Calculated properties

gaseous n-Si4H10⁺, doublet, cation of: tetrasilane; ωB97X-D3(BJ); Hirshfeld charge on each SiH₃ group: 0.25 e; Hirshfeld charge on each SiH₂ group: 0.25 e; spin population on each SiH₃ group (Hirshfeld): 0.19; spin population on each SiH₂ group (Hirshfeld): 0.31
gaseous NSi2H6, name: disilylaminyl radical; ωB97X-D3(BJ); Hirshfeld charge on each SiH₃ group: 0.15 e; q_Hirshfeld(N): -0.31 e; spin population on each SiH₃ group (Hirshfeld): 0.12; Hirshfeld spin population ρ_spin(N): 0.75